{"compound": "hydroxylated hexagonal La2O3(0001), with 10.0 OH per nm²", "system": "band of the antisymmetric La-O stretch of O bonded to Hf and three La (mixed with the Hf-O stretch of OH bonded to Hf and two La; skeletal bend at La bonded to eight O; one mode per cell) at the reacting site after the step O-H* + HfCl4 → O-HfCl3* + HCl, 1.2 nm² cell", "method": "r²SCAN+rVV10", "remark": "not checked against measurements; one of several forms of this termination; the product may have lower forms", "IR band intensity per simulation cell (electric field along the surface normal) [km/mol]": 0.1}